Simulation summary

With r2SCAN meta-GGA, we obtain for LaHgSi in Cmcm a free-carrier plasma frequency of 4.24 eV, an rms electron group velocity at EF of 6.40 ×10⁵ m/s, a resistivity–mean free path product (ρλ) of 18.6 ×10⁻¹⁶ Ω m², a minimum plasma frequency of 3.29 eV, a largest principal value of ωp of 5.30 eV and a ρλ product along the best axis of 11.8 ×10⁻¹⁶ Ω m².